[HSE] Mg2Pb2SSeTe2 (No. 6): mean distance d_avg of the 6 nearest atoms from the Mg site = 2.882 Å
[HSE] InNZr2 MAX phase, +1.5% uniaxial strain along [0001]: minimum optical phonon frequency ω_min at the Γ point (imaginary modes negative) = 64.07 cm^-1